DFT results

Within HSE06-D3(BJ) on r2SCAN+rVV10 geometries, one HCl molecule on free-standing monolayer h-BN with a ten-atom hole (two fused rings) whose 8 rim atoms each carry one H (the relaxed defect's two sides differ, and one is called the upper, at the transition state for passing through) is found to have a calculated band gap at Γ for a periodic sheet of 94 atoms of 5.60 eV.